DFT results

| Formula | System | Method | Remark | Result |
|---|---|---|---|---|
| a free-standing (-111) film of 6 cation layers cut from monoclinic (P21/c) HfO2 | with 2 H2O taken up on each face, doped with 1 Ti for Hf per 44 Å² cell, dopants in the second cation layer | PBEsol on r2SCAN+rVV10 geometries | not checked against measurements | solution energy with chemical potentials set by rutile TiO2 and m-HfO2 0.275 eV per Ti |
| a free-standing (010) film of 6 cation layers cut from polar orthorhombic (Pca21) Hf0.5Zr0.5O2 | polar axis c, Hf and Zr in alternate planes, 2×1 cell, bare, doped with 1 Ti for Hf per 53 Å² cell, dopants in the second cation layer | r2SCAN+rVV10 | not checked against measurements | solution energy with chemical potentials set by rutile TiO2 and m-HfO2 -0.335 eV per Ti; change in E_vac(dopant side) − E_vac(far side) due to doping -0.18 eV |